A 2D slab of gallium selenide (GaSe) (two layers, parallel, Se over Se) was studied in PBEsol+D3(BJ), where its VBM depth below vacuum equals 5.35 eV.
A 2D slab of SnGeTe2 (two layers, parallel, Sn over Te) was studied in r2SCAN+rVV10 (remark: doubtful), where its VBM depth below vacuum equals 4.82 eV.
A 2D slab of lutetium oxybromide (LuOBr) (two layers, parallel, Br over Br) was studied in HISS+SOC, where its VBM depth below vacuum equals 8.22 eV.
A 2D slab of Te2As2S (two layers, parallel, Te over Te) was studied in r2SCAN+rVV10, where its VBM depth below vacuum equals 4.87 eV.
Within HISS+SOC, a 2D slab of PbAt2 (two layers, parallel, At over Pb) is found to have a VBM depth below vacuum of 5.63 eV.
Within rVV10, a 2D slab of boron monoselenide (BSe) (two layers, parallel, Se over B) is found to have a VBM depth below vacuum of 5.54 eV.
A sheet of ZnSnO3 was studied in HSE12s (remark: doubtful), where its VBM depth below vacuum equals 6.45 eV.
Within PBEsol+D3, a 2D slab of Po2Bi2S (two layers, turned 180°, Po over Po) is found to have a VBM depth below vacuum of 4.77 eV.
A sheet of CaTlSCl (two layers, parallel, Tl over Cl) was studied in LAK (remark: doubtful), where its VBM depth below vacuum equals 7.37 eV.
A sheet of CrSCl (two layers, parallel, Cl over Cr) was studied in rVV10 (remark: doubtful), where its VBM depth below vacuum equals 6.44 eV.
Within HSE12s, a sheet of SrH2S2 (two layers, turned 180°, H over H) is found to have a VBM depth below vacuum of 6.06 eV.
A 2D slab of VSe2H (two layers, turned 180°, Se over H) was studied in HISS, where its VBM depth below vacuum equals 6.11 eV.
Within TASK, a sheet of NbS2H is found to have a VBM depth below vacuum of 6.97 eV.
Within r2SCAN+D3(BJ), a 2D slab of silicon phosphide (SiP) (two layers, parallel, P over P) is found to have a VBM depth below vacuum of 5.89 eV.
Within rVV10, a sheet of PbZnSeTe (two layers, turned 180°, Se over Te) (remark: doubtful) is found to have a VBM depth below vacuum of 5.37 eV.
Within HSE06+D3, a 2D slab of germanium phosphide (GeP) (two layers, parallel, P over Ge) is found to have a VBM depth below vacuum of 5.66 eV.
A 2D slab of GaTeSiAs (two layers, parallel, Te over Si) was studied in PBEsol+D3(BJ) (remark: doubtful), where its VBM depth below vacuum equals 5.14 eV.
A sheet of GaAlSeS (two layers, turned 180°, Se over Se) was studied in r2SCAN-L (remark: doubtful), where its VBM depth below vacuum equals 5.06 eV.
A 2D slab of scandium(III) selenide (Sc2Se3) (two layers, parallel, Se over Sc) was studied in N12-SX, where its VBM depth below vacuum equals 6.79 eV.
Within rev-vdW-DF2, a 2D slab of LaFI2 is found to have a VBM depth below vacuum of 6.59 eV.